Simulation summary

Pb3Cl3I2Br (R3, #146) / mTASK / hole mass (harmonic mean over directions) 1.156 m_e
NaGaSnO4 (I-4, #82) / revTPSS / hole mass (harmonic mean over directions) 1.235 m_e
La6N2O2SeS3 (Cm, #8) / PBEsol (remark: doubtful) / hole mass (harmonic mean over directions) 3.393 m_e
YAsO2S (P3m1, #156) / r2SCAN+rVV10 / hole mass (harmonic mean over directions) 0.669 m_e
BaRa2PbF8 (P4/mmm, #123) / SCAN / hole mass (harmonic mean over directions) 3.858 m_e
Al2S2Te (C2/m, #12) / r2SCAN / hole mass (harmonic mean over directions) 0.366 m_e
In4GaN5 (R-3m, #166) / HSE06 (remark: doubtful) / hole mass (harmonic mean over directions) 0.571 m_e
Si3Ge2Sn (I-4m2, #119) / rSCAN / hole mass (harmonic mean over directions) 0.140 m_e